First-principles data

Q: What does DFT (r2SCAN) give for Mn5N3 in I4/mmm?
A: The net spin moment is 0.00 μB per atom.

Task: estimate the DFT (r2SCAN) result for ordered BaHf₀.₁₂₅Ti₀.₈₇₅O₃ in I4mm, tetragonal.
Answer: net spin moment 0.00 μB per atom

Q: What does DFT (r2SCAN) give for Fe₂HfSi in Fm3̄m, cubic?
A: The net spin moment is 0.00 μB per atom.

Task: estimate the DFT (r2SCAN) result for Ba₃PbNiCrRe₂O₁₂ in R3m, rhombohedral.
Answer: net spin moment 0.10 μB per atom

Q: What does r2SCAN+rVV10 give for PbReO₄F in P1̄, triclinic?
A: The net spin moment is 0.00 μB per atom.

Task: estimate the DFT (PBEsol) result for Hf₂Ta₂C₂AsP in P6̄m2, hexagonal.
Answer: net spin moment 0.00 μB per atom

Q: What does r2SCAN+U give for Sr3WO6 in I41/a?
A: The net spin moment is 0.00 μB per atom.

Q: What does DFT (r2SCAN) give for ordered CaNdTe₀.₅Se₁.₅ in I4/mmm, tetragonal (remark: 4f moments left out)?
A: The net spin moment is 0.00 μB per atom.

Q: What does DFT (r2SCAN) give for Cu2ZnTiTe4 in P31?
A: The net spin moment is 0.00 μB per atom.

Task: estimate the HSE06+D3 result for PtS2 in P-3m1.
Answer: net spin moment 0.00 μB per atom

Q: What does DFT (r2SCAN) give for LuTh2H6 in I4/mmm?
A: The net spin moment is 0.00 μB per atom.

Task: estimate the DFT (r2SCAN) result for Cu₃In₈GaSe₁₄ in P1, triclinic.
Answer: net spin moment 0.00 μB per atom